* interstitial H in amorphous InGaZnO4 of low density (5.24 g/cm³), mean over samples, Fermi level at the conduction band minimum, against ½H2: HISS (remark: a learned potential made the glass; the activation energy is too high, to judge by measurements) ΔE_f(min) + ΔE_m(long-range) for charge state +1 0.81 eV
* interstitial H in non-crystalline In-Zn oxide of metal ratio In:Zn = 2:1, realization no. 4 of the 168-atom cell, electron chemical potential at the CBM, atomic reference ½H2: DD-PBE0 (remark: a learned potential made the glass; the activation energy is too high, to judge by measurements) ΔE_f(min) + ΔE_m(long-range) for charge state +1 0.03 eV